At the PBEsol ΔSCF on r2SCAN geometries level, a pair made of copper at an interstitial site and a substitutional barium impurity at the hafnium site in monoclinic hafnium dioxide (charge -1, atom: Ba with 7 O at 2.36 to 2.62 Å and 1 Cu at 3.00 Å, part of the defect) (remark: such values missed their lab check, which had only other elements) shows a ΔE_B(Ba 3d) relative to Ba_Hf (q = -2) of 0.28 eV.